[MACE-MPA-0 (machine-learned potential)] intermetallic Pd₃Pt₃Cu₄ in P2/c, (2+2) SL: shear modulus (Hill average) = 60.10 GPa, Young's modulus (Hill average) = 161.6 GPa, Poisson's ratio (Hill average) = 0.344, longitudinal speed of sound in a polycrystal = 4.335 km/s, transverse speed of sound in a polycrystal = 2.113 km/s, elastic Debye temperature = 291.2 K
[r2SCAN] scandium aluminum gallium nitride Sc₂AlGaN₄ in Pm, (2+2) SL: onset of strong absorption (10 per μm) = 4.156 eV, reflectance at 589 nm = 18.40 %, refractive index at 589 nm = 2.502, extinction coefficient at 589 nm = 0.000, refractive index at 193 nm = 2.361, extinction coefficient at 193 nm = 1.873
[HSE06] intermetallic Ti₂CdAu in P4mm, (1+1) SL (remark: doubtful: it includes the strain energy of another functional's geometry): formation energy = -0.2 eV/atom
[r2SCAN-L] Lu6Al2CO in P4/mmm, 1 + 1 superlattice: density of states within about 0.4 eV of the Fermi level = 0.476 states/eV per atom